First-principles data

Q: What does DFT (r2SCAN) give for Ba2CaRe2N6 in C2/m?
A: The hole effective mass along the b axis is 0.93 m0, the hole mass 8° off the a-axis is 8.9 m0 and the hole mass 8° off the ab-plane normal is 34 m0.

Q: What does r2SCAN+rVV10 give for KPbP in P6_3mc, hexagonal?
A: The m_h* (ab plane) is 1.1 m0 and the c-axis hole effective mass is 0.26 m0.